DFT results

Crystal & Space group & Case & Functional & Remark & Result \\
\hline
Sr₃ZnPtO₆ & #167 & Li_Sr defect & r²SCAN with HSE06 band edges & further charges may be stable & zero phonon line (electron capture at charge 0) 3.61 eV; relaxation energy (electron capture at charge 0) 0.69 eV; mean phonon energy (electron capture at charge 0) 64 meV; lower bound on the Huang Rhys factor (electron capture at charge 0) 10.7; classical barrier to nonradiative capture (electron capture at charge 0) 3.09 eV; emission peak if radiative (electron capture at charge 0) 2.92 eV \\
bixbyite In₂O₃ & - & N_O–Ti_In center & r²SCAN & - & transition level above valence band (+3/+2) 0.30 eV; transition level above valence band (+2/0) 0.96 eV \\
CaHfTi₂O₇ & #2 & Nb_Ti defect, 2i site at (0.13, 0.88, 0.25) & r²SCAN with HSE06 band edges & - & unpaired electrons (charge +1) 0.00; unpaired electrons (charge 0) 1; unpaired electrons (charge -1) 0.00 \\
Sr₆ZrO₈ & #225 & (210) surface, terminated by O over Sr₂ZrO₂ and, on the other side, terminated by O over Sr₄O₂ & r²SCAN & - & mean surface energy 1.04 J/m²; filled surface states above valence top 0.70 eV; empty surface states below conduction bottom 0.96 eV; mean tensile surface stress averaged over directions 0.3 N/m \\
SrV₃O₇ & #59 & (001) surface, terminated by Sr over 2 O, O and 2 V & r²SCAN+U & - & filled surface states above valence top 0.18 eV; empty surface states below conduction bottom 0.65 eV; tensile surface stress averaged over directions -0.1 N/m \\
FeP₃O₁₁ & #15 & (010) surface, terminated by O (out of PO₃) over 2 O, 2 O (out of PO₃), 2 P, half a plane of O, 2 O, PO (out of PO₃), 2 O, 2 Fe, 2 O, 2 O, PO₂ (out of PO₃) and 2 P, from the bulk band edges & r²SCAN+U & - & ionization potential 9.95 eV \\
Cu2CdGeSe2S2 & Fmm2 & Sb on Ge's site & r²SCAN with HSE06 band edges & - & zero phonon line (hole capture at charge 0) 0.82 eV; relaxation energy (hole capture at charge 0) 0.23 eV; mean phonon energy (hole capture at charge 0) 25 meV; lower bound on the Huang Rhys factor (hole capture at charge 0) 9.3; classical barrier to nonradiative capture (hole capture at charge 0) 0.38 eV; emission peak if radiative (hole capture at charge 0) 0.59 eV \\
Sr₂FeIr & #160 & - & r²SCAN+rVV10 & - & layer spacing in the crystal 8.20 Å; shortest contact between layers 4.59 Å \\
ordered Ga₀.₂₅Al₀.₇₅N & #6 & N_Ga defect & HSE & - & transition level above valence band (-1/-2) 3.70 eV; transition level below conduction band (-1/-2) 1.23 eV; transition level above valence band (-2/-3) 3.90 eV; transition level below conduction band (-2/-3) 1.02 eV \\
GeAs₂O₇ & #2 & (010) surface, terminated by half a plane of Ge over O, from the bulk band edges & r²SCAN & - & electron affinity 5.56 eV \\
C7H7LiO4 & P21/c & - & r²SCAN+rVV10 & - & layer electron affinity 1.98 eV; layer thickness between outermost nuclei 11.90 Å; layer spacing in the crystal 12.11 Å; shortest contact between layers 2.22 Å \\
quartz (SiO₂) & #154 & Mg_Si–Zr_Si center & HSE & - & net spin moment (charge -2) 0 μB \\
TlF & #57 & - & HSE & - & theoretical layer band gap 4.48 eV \\
NdOCl & P4/nmm & Mg on Nd's site & r²SCAN with HSE06 band edges & further charges may be stable & zero phonon line (electron capture at charge 0) 5.04 eV; relaxation energy (electron capture at charge 0) 1.14 eV; mean phonon energy (electron capture at charge 0) 47 meV; lower bound on the Huang Rhys factor (electron capture at charge 0) 24.0; classical barrier to nonradiative capture (electron capture at charge 0) 3.36 eV; emission peak if radiative (electron capture at charge 0) 3.91 eV \\
MgAl₂TiO₆ & #146 & Co_Mg defect & r²SCAN with HSE06 band edges & - & transition level above valence band (0/-1) 4.59 eV; transition level below conduction band (0/-1) 0.65 eV \\
ordered Hf₀.₅Zr₀.₅O₂ & #7 & W_Hf–V_Hf center, ordered alloy & r²SCAN & W_Hf–v_Hf(-5) may not be converged; W_Hf–v_Hf can rearrange into a lower defect; v_Hf can rearrange into a lower defect; a level of W_Hf–v_Hf may be missing & binding energy (positive if they attract) (W_Hf(-1) + v_Hf(-4) → W_Hf–v_Hf(-5)) -0.32 eV \\
KLi₃PbO₄ & #2 & (010) surface, terminated by K over O, from the bulk band edges & HSE & - & electron affinity 2.09 eV \\
YCo3 & R-3m & (10-11) surface, ending in half a plane of Y over Co & r²SCAN & - & tensile surface stress averaged over directions 2.6 N/m \\
Bi₆MnSe₁₀ & #166 & (0001) surface, terminated by Se over Bi, Se, Bi, Se, Se, Bi and Se, from the bulk band edges & r²SCAN+rVV10 & - & electron affinity 4.94 eV \\
GaSi₂₃ & #223 & (100) surface, terminated by 2 Si over 4 Si and, on the other side, terminated by GaSi₆ over 2 Si & r²SCAN & - & mean surface energy 1.19 J/m²; mean tensile surface stress averaged over directions -1.1 N/m \\
Bi6ZnO7(PO4)2 & C2 & Cl on O's site, site 4c at 0.07 0.91 0.71 & r²SCAN with HSE06 band edges & further charges may be stable & zero phonon line (hole capture at charge 0) 3.13 eV; relaxation energy (hole capture at charge 0) 1.38 eV; mean phonon energy (hole capture at charge 0) 36 meV; classical barrier to nonradiative capture (hole capture at charge 0) 0.55 eV; emission peak if radiative (hole capture at charge 0) 1.75 eV; emission width at 300 K (hole capture at charge 0) 0.68 eV \\
BaMnF4 & Cmc21 & (100) surface, ending in BaMnF4 over BaMnF4, from the bulk band edges & r²SCAN+U & - & ionization potential 4.81 eV \\
BaCu₂O₂ & #141 & - & r²SCAN & - & energy above hull 0.0 meV/atom; cohesive energy 4.60 eV/atom; density 5.98 g/cm³ \\
alpha′-FeCo & - & Ni at infinite dilution & r²SCAN & it replaces Co & heat of solution at saturation 0.34 eV; change of volume 0.2 Å³ per solute atom; solute moment 1.0 μB \\